With the Boltzmann equation for a metal (on r2SCAN's electron-phonon coupling, with PBEsol's spin-orbit correction), we obtain for monoclinic Ba2PtIn3 in Cm, monoclinic an electron mean free path λ at 300 K (r2SCAN, with any SOC correction) of 8.4 nm, a phonon-limited electrical resistivity at 300 K (r2SCAN, including any spin-orbit correction) of 57.39 μΩ-cm, a r2SCAN resistivity of a square wire of width 8 nm at 300 K, including any spin-orbit correction of 57.1 μΩ-cm, a Drude relaxation time at 300 K (r2SCAN, with any spin-orbit correction) of 13.8 fs, a ρ_max/ρ_min over crystal directions of 4.20 and an intrinsic (phonon-limited) resistivity along the easy transport direction at 300 K of 36.94 μΩ-cm. With phonons alone in r2SCAN, at 300 K, we obtain for Sc4InN3 in P63/mmc an electron mean free path λ at 300 K (r2SCAN, with any SOC correction) of 13.8 nm and a phonon contribution to the electrical resistivity at 300 K of 15.65 μΩ-cm.